MgCdWGeO6 (R3) was studied in PBEsol, where its effective mass of electrons equals 1.11 m_0.
LiZnPSe4 (I-4) was studied in BLYP, where its effective mass of electrons equals 1.05 m_0.